Simulation summary

| crystal | space group | system | method | mean electron effective mass [electron masses] |
|---|---|---|---|---|
| Na2Ta2Se3S | P3m1, #156 | -2% biaxial strain in the (0001) plane | MGGAC | 0.47 |
| Y2O2Te | I4/mmm | - | rSCAN | 1.72 |